Simulation summary

Crystal & Case & Method & Remark & Result \\
\hline
α-cristobalite SiO$_{2}$(101) slab bearing 4.9 single silanols (≡Si-OH) per square nanometer of surface & band of the bend of OH bonded to Si (the 3rd highest in wavenumber of 3 such; 3 modes per cell) at the reacting site after the step O-H* + Si(nPr)(OMe)3 → O-Si(nPr)(OMe)2* + MeOH, 1.6 nm² cell & rev-vdW-DF2 & such values missed their lab check in r2SCAN+rVV10; the product may have lower forms & harmonic wavenumber (intensity-weighted mean) 915 cm-1 \\
hydroxylated m-HfO$_{2}$($\bar{1}$11) with 2.3 terminal and 2.3 bridging OH groups per nm² & band of the skeletal bend at Hf bonded to six O (mixed with the skeletal bend at Mo bonded to five C and O; skeletal bend at Hf bonded to seven O; one mode per cell) at the reacting site after the step Mo(CO)6 → Mo(CO)5* + CO, 1.3 nm² cell & r2SCAN+rVV10 & such values missed their lab check in r2SCAN+rVV10; the product may have lower forms; less sure, as it couples to atoms that were held & harmonic wavenumber 414 cm-1; harmonic wavenumber with D in place of H 403 cm-1 \\
(2×1)-reconstructed Si(001) with all other surface sites left bare & band of the Si-Si stretch of SiH2 bonded to two Si (mixed with the motion of the slab's own bonds; the higher in wavenumber of 2 such; one mode per cell) at the reacting site before the step SiH2* → Si* + H2(g) (bridging the two atoms of one dimer (Si and Si)), 2.4 nm² cell & rev-vdW-DF2 & - & harmonic wavenumber 494 cm-1 \\
gaseous NO3 & name: the neutral radical of the nitrato ligand & ωB97X-D3(BJ) & - & harmonic wavenumber (mode 1 of 6 in ascending order) 362 cm-1; harmonic wavenumber (mode 2 of 6 in ascending order) 478 cm-1; harmonic wavenumber (mode 3 of 6 in ascending order) 806 cm-1; harmonic wavenumber (mode 4 of 6 in ascending order) 808 cm-1; harmonic wavenumber (mode 5 of 6 in ascending order) 1151 cm-1; harmonic wavenumber (mode 6 of 6 in ascending order) 1640 cm-1 \\